First-principles data

orthorhombic MnRh$_{14}$Zn (Amm2, #38) was studied in r2SCAN, where its mean Mn Bader volume equals 10.1 Å3, its mean Rh Bader volume equals 14.2 Å3 and its mean Zn Bader volume equals 10.7 Å3.
trigonal lanthanum fluoride was studied in r2SCAN, where its mean La Bader volume equals 16.9 Å3 and its mean F Bader volume equals 12.6 Å3.
tetragonal La$_{2}$PtCu$_{3}$Sn$_{4}$ (P$\bar{4}$m2, #115) was studied in r2SCAN, where its mean La Bader volume equals 23.3 Å3, its mean Pt Bader volume equals 24.9 Å3, its mean Cu Bader volume equals 17.0 Å3 and its mean Sn Bader volume equals 24.0 Å3.
orthorhombic Ba$_{3}$Ni$_{2}$Sn$_{7}$ (Cmmm, #65) was studied in r2SCAN, where its mean Ba Bader volume equals 26.5 Å3, its mean Ni Bader volume equals 18.1 Å3 and its mean Sn Bader volume equals 30.8 Å3.